Calculated properties

formula & space group & functional & D$_{calc}$ [g/cc] & formation energy with respect to competing phases [meV per atom] & measured \\
\hline
Pb$_{2}$Mn$_{2}$Si$_{2}$O$_{9}$ & Pca2$_{1}$ & r2SCAN+U & 6.16 & -14 & Pb2Mn2Si2O9 (kentrolite, C2221): density 6.237 g/cm³ (calculated from X-ray cell) \\